First-principles data

crystal & space group & case & measured & functional & remark & result \\
\hline
ordered SnS$_{1.5}$Se$_{0.5}$ & Cm, #8 & 2D slab, 2 layers & - & LDA (VWN) & - & calculated E$_{g}$^dir 0.900 eV \\
LiSbO$_{2}$ & P4mm, #99 & 2D slab, 3 layers & - & r2SCAN & - & hole eff. mass (directional harmonic avg.) 1.713 m₀ \\
ordered Zr$_{0.5}$Hf$_{0.5}$O$_{2}$(001) & P2/c, #13 & 7.9 Å film & - & PBEsol & - & calculated E$_{gap}$ 3.45 eV \\
ScTaB$_{2}$(110) & Pmn2$_{1}$, #31 & 8.4 Å film & - & PET-MAD-S 1.6 (machine-learned potential) & - & surface energy σ 3.00 J m-2 \\
Ag2Se & P212121 & (001) surface, 7.7 Å film & - & PET-MAD-S 1.6 (machine-learned potential) & - & surface energy σ 0.31 J m-2 \\
WMoO6 & P4cc & Ta substituting for Mo, 1 in 4 & - & optB88-vdW & doubtful: the moment doesn't fit the electron count, so bands are partly filled on this k-mesh & net spin magnetic moment per cell 0.511 μ_B; largest atomic spin magnetic moment 0.062 μ_B \\
TiVGe$_{2}$Si$_{2}$(110) & F222, #22 & 4.2 Å film & - & PET-MAD-S 1.6 (machine-learned potential) & - & surface energy σ 1.32 J m-2 \\
Ti2HfCN2 & Imm2 & (010) surface, 8.7 Å film & - & optB86b-vdW & doubtful: it includes the strain energy of another functional's geometry & surface energy σ 1.78 J m-2 \\
chalcopyrite cadmium silicon arsenide & - & - & - & r2SCAN & - & c$_{44}$ 47.57 GPa; ν$_{VRH}$ 0.283; speed of sound (longitudinal, polycrystalline) 4.771 km s⁻¹; shear sound speed (polycrystalline) 2.626 km s⁻¹; θ$_{D}$ from elastic constants 302.3 K \\
SnSiO4 & C2221 & (110) surface, 10.5 Å film & - & PBE & - & ionisation energy 8.29 eV \\
LaNi$_{2}$Si$_{2}$ & - & (100) slab, about 8 Å thick (on the ordered crystal's own axes), with Y for the outermost La & - & PBE & - & E$_{vac}$ − E$_{F}$ 4.03 eV \\
AuInTe2 & P3m1 & - & - & PBEsol & - & average volume per atom 32.8 Å³/atom \\
LiAg$_{2}$ & P2/m, #10 & neutral missing silver atom (next to 10 Ag and 2 Li), 24-atom cell & - & LDA & - & N(E) within ~0.4 eV of E$_{F}$ 0.280 states/eV per atom \\
TaNbCN & P3m1, #156 & neutral missing tantalum atom, 36-atom cell & - & PBEsol & - & mean radial displacement of the defect's first coordination shell (positive outward) 0.132 Å; displacement d$_{max}$ of the most displaced host atom 0.249 Å \\
AuAg & - & (11$\bar{2}$0) slab, about 9 Å thick ({110} on the underlying cubic axes), with Cd for the outermost Ag & - & PBE & - & N(E) within ~0.2 eV of E$_{F}$ 0.331 states/eV per atom \\
AgP2SbSe6 & C2 & sheet, 1 layer & - & HSE06@PBE & - & E$_{vac}$ − E$_{CBM}$ 3.68 eV \\
Ge$_{4}$SnSiN$_{8}$ & R3m, #160 & - & - & r2SCAN & doubtful: it includes the strain energy of another functional's geometry & enthalpy of mixing ΔH$_{mix}$ from the R3m end members Ge$_{2}$SiN$_{4}$ and Ge$_{2}$SnN$_{4}$ 51.93 meV per atom \\
YSc$_{2}$In$_{2}$N$_{5}$ & Immm, #71 & - & - & PET-OMAD-S (machine-learned potential) & - & K$_{0}$ 180 GPa \\
HfSeTe & P3m1 & sheet, 3 layers & - & r2SCAN & - & E$_{vac}$ − E$_{F}$ 4.83 eV \\
Lu$_{2}$GaAlO$_{6}$ & C2/m, #12 & - & - & PBE & - & average electron effective mass 0.37 m₀ \\
hexagonal La2O3 & P-3m1 & neutral La interstitial, 30-atom cell & undoped La2O3 (P-3m1): band gap = 5.4 eV & r2SCAN0 & - & calculated largest E$_{g}$ near the Fermi energy 4.497 eV; calculated gap between the highest occupied and lowest unoccupied levels 0.000 eV \\
ordered In$_{0.8}$Ga$_{0.2}$As(100) & Imm2, #44 & 4.3 Å film & - & SCAN & - & E$_{vac}$ − E$_{CBM}$ 3.64 eV \\
TaNbN & P3m1, #156 & neutral missing nitrogen atom, 27-atom cell, from the pure elements & - & RPBE & doubtful: it includes the strain energy of another functional's geometry & formation energy E$_{f}$ 2.48 eV \\
corundum-type gallium oxide(0001) & - & 6.7 Å film & - & PBE & doubtful: it includes the strain energy of another functional's geometry & surface energy σ 1.01 J m-2 \\
TiNiGe$_{2}$ & Pmn2$_{1}$, #31 & - & - & PET-OMat-S (machine-learned potential) & - & K$_{0}$ 111 GPa \\
HfRu & - & (110) film, about 9 Å thick & - & vdW-DF-cx & - & E$_{vac}$ − E$_{F}$ 4.58 eV \\
TaWS$_{2}$Se$_{2}$ & P$\bar{6}$m2, #187 & bismuth incorporated on the tantalum sublattice, 1 in 4 & - & optB88-vdW & - & N(E) within ~0.4 eV of E$_{F}$ 0.291 states/eV per atom \\
Al4As2PSb & Pm & - & - & PBE & - & average volume per atom 24.4 Å³/atom \\
Zr$_{2}$TiN$_{3}$(001) & I4/mmm, #139 & 20.3 Å film & - & r2SCAN+rVV10 & doubtful: it includes the strain energy of another functional's geometry & surface energy σ 1.56 J m-2 \\
AgCd & Pm-3m & neutral Cd vacancy, 32-atom cell & - & r2SCAN & - & N(E) within ~0.4 eV of E$_{F}$ 0.277 states/eV per atom \\
In$_{3}$P$_{2}$As & I$\bar{4}$m2, #119 & - & - & PET-OMat-S (machine-learned potential) & - & average volume per atom 27.5 Å³/atom \\
ordered Na$_{0.75}$Li$_{0.25}$H & Pm$\bar{3}$m, #221 & - & - & PBEsol+D3(BJ) & doubtful: the cell and its end members may not have kept one structure & enthalpy of mixing ΔH$_{mix}$ from the Fm$\bar{3}$m end members LiH and NaH 46.67 meV per atom \\